Simulation summary

1. Ca₃CrN₃ (space group R-3, #148): DFT (r2SCAN) density 3.29 g/cm^3, formation energy ΔE_cp relative to the most competing phases 11 meV/atom, cohesive energy per atom 4.52 eV/atom, DOS at E_F 0.20 per eV per atom
2. CaNi₂C (space group P6₄22, #181), double counting: fixed, kelvin: 600: PBEsol+DMFT at 600 K with a fixed double counting, paramagnetic paramagnetic DMFT band gap 0.0 eV, effective mass enhancement from dynamical mean-field theory 1.2, γ_DMFT per f.u. 3.2 mJ/(mol K²), max. long-lived local moment m_z (DMFT, PM phase) 0.0 μ_B, largest DMFT instantaneous local moment m_inst along the spin quantisation axis 1.00 μ_B
3. (AsBr₃)₂(As₄O₄S₂) (space group C2, #5): r2SCAN+D4 net magnetic moment μ 0.0 μB/atom
4. NaLiAu2P2 (space group P-3m1): DFT-PBE density 6.72 g/cm^3, formation energy ΔE_cp relative to the most competing phases 88 meV/atom, cohesive energy per atom 2.95 eV/atom, DOS at E_F 0.61 per eV per atom